Computed values

Crystal  Case  Method  Remark  Phonon thermal conductivity at 200 K [W m-1 K-1]  Phonon thermal conductivity at 400 K [W m-1 K-1]  Phonon thermal conductivity at 600 K [W m-1 K-1]
3C-CSi  Co<sub>Si</sub>, charge +1, defect conc. 1E20 cm-3, w/o free-carrier scattering  r2SCAN + T-matrix and Boltzmann transport  this method missed its lab check on dopants that give free carriers; the defect's scattering is probably a little low; may not be converged in the phonon mesh  428  208  142